DFT results

| Compound | Symmetry | Case | Method | Remark | Result |
|---|---|---|---|---|---|
| Mg3Cd3SeTe5 | P3m1 | - | DFT (r2SCAN) | - | lowest optical phonon frequency at Γ (imaginary shown as negative) 19.64 1/cm; directionally averaged lattice thermal conductivity κ<sub>L</sub> at 300 K 4.730 W/mK; lattice contribution to the thermal conductivity normal to the c axis at 300 K 5.481 W/mK; direction-averaged lattice contribution to the thermal conductivity at 300 K with every element isotopically pure 4.846 W/mK |
| hexagonal MnCoGe | - | +2.4% equibiaxial strain in (10-10) | hybrid DFT (HSE06) | without LO-TO splitting | highest Γ-point phonon frequency 254 1/cm |
| Zr<sub>8</sub>Co<sub>2</sub>FeNi | P422 | - | PET-OMat-S (machine-learned potential) | - | lowest optical phonon frequency at Γ (imaginary shown as negative) 78.80 1/cm |
| Sc<sub>2</sub>GaAlN<sub>4</sub> | P2/m | ε_[100] = +1%, uniaxial | optB88-vdW | - | calculated smallest direct gap 1.179 eV |
| GaAlB2Sb4 | Pmm2 | +3% biaxial strain in the (001) plane | PET-OMat-S (machine-learned potential) | without LO-TO splitting | highest Γ-point phonon frequency 481 1/cm |
| NbCrCo | Imma | - | r²SCAN+rVV10 | - | cell volume per atom 13 Å^3/atom |
| Si<sub>2</sub>Te | Cmcm | at p = 2 GPa | rVV10 | - | lowest optical phonon frequency at Γ (imaginary shown as negative) 32.45 1/cm |
| Y2Zr2PbSb | Imma | - | hybrid DFT (HSE06) | - | calculated bandgap energy 0.0 eV |
| Nb2MoIn9 | Fmmm | - | DFT (r2SCAN) | - | crystal density 8.851 g/cc; avg. NN distance r<sub>NN</sub> 2.948 Å; lattice parameter a 5.914 Å; b lattice parameter 9.411 Å; c-axis lattice parameter 17.73 Å; mean nearest-neighbour (NN) distance of molybdenum for a coordination number of 12 3.078 Å |
| ordered Sn<sub>0.25</sub>Ge<sub>0.75</sub> | P3m1 | ε_[11-20] = -2%, uniaxial | DFT (r2SCAN) | - | cell volume per atom 25 Å^3/atom |
| ordered Mg<sub>1.75</sub>Zn<sub>0.25</sub>Sn | P-43m | - | DFT (LDA) | without LO-TO splitting | highest Γ-point phonon frequency 294 1/cm |
| ordered Hg<sub>0.5</sub>Mg<sub>0.5</sub>Se | Pmc2<sub>1</sub> | +3.6% equibiaxial strain in (001) | DFT (PBEsol) | - | lowest optical phonon frequency at Γ (imaginary shown as negative) 22.03 1/cm |
| Al<sub>4</sub>P<sub>3</sub>N | P-43m | - | GFN1-xTB (tight binding) | - | polycrystalline transverse sound velocity 3.964 km/s; elastic-constant Debye temperature T<sub>D</sub> 491.7 K |
| Y2Pt2Cu | Immm | - | PET-OMat-S (machine-learned potential) | - | ΔE<sub>f</sub> -1.0 eV per atom |
| platinum silicide | C2/m | - | hybrid DFT (HSE06) | - | DOS near E<sub>F</sub> (about ±0.2 eV) 0.244 states/eV per atom; avg. Fermi velocity v<sub>F</sub> 12.58 10⁵ m/s |
| B2 rhodium aluminide | - | -2% equibiaxial strain in (111) | hybrid DFT (HSE06) | - | calculated bandgap energy 0.0 eV |
| PtPdCo<sub>3</sub>Ni | R3m | - | r²SCAN+rVV10 | - | cell volume per atom 12 Å^3/atom |
| RuB | P-6m2 | +1% biaxial strain in the (10-10) plane | PET-OMAD-S (machine-learned potential) | - | cell volume per atom 10 Å^3/atom |
| InAl<sub>5</sub>P<sub>6</sub> | R3 | using the InGa<sub>5</sub>P<sub>6</sub> cell parameters | DFT (PBEsol) | without LO-TO splitting | highest Γ-point phonon frequency 447 1/cm |
| MgY<sub>3</sub>GaSi | I4/mmm | - | DFT (r2SCAN) | - | cell volume per atom 24 Å^3/atom |
| HgZn<sub>3</sub>S<sub>3</sub>Te | R3m | +1.6% strain along the [1-100] axis, no transverse cell relaxation | PET-MAD-S 1.6+D3(BJ) (machine-learned potential) | - | lowest optical phonon frequency at Γ (imaginary shown as negative) 19.06 1/cm |
| MgTiPtIr | F-43m | - | DFT (PBEsol) | - | lowest optical phonon frequency at Γ (imaginary shown as negative) 107.8 1/cm |
| ScAu4 | I4/m | +0.8% uniaxial strain along [110] | DFT (r2SCAN) | - | cell volume per atom 18 Å^3/atom |
| Ru<sub>2</sub>Ni | I4/mmm | - | DFT (PBEsol) | - | electrical resistivity at 300 K 11 μΩ cm |